Simulation summary

1. α-cristobalite SiO2 (101) with silanol number αOH = 4.9 nm⁻² (single silanols), surface O atom (bonded to Si, and to Cu of the adsorbate; 0.4 Å below the adsorbate-free surface's top heavy atom) beside the adsorbed product of the step O-Cu(hfac)* + HCOOH → O-Cu(O2CH)* + Hhfac (earlier: Cu(hfac)2 binds at O-H and loses hfac as Hhfac), adsorbed at a surface density of 0.61 × 10¹⁴ per cm²: HSE06 ΔSCF on r²SCAN+rVV10 geometries (remark: its lab check passed, but had no case like this; the product may have lower forms) core-level O 1s binding energy (from the vacuum level of the adsorbate-free surface, calibrated to one measured line) 536.25 eV, core-level O 1s binding-energy shift (relative to the substrate's own line) -1.70 eV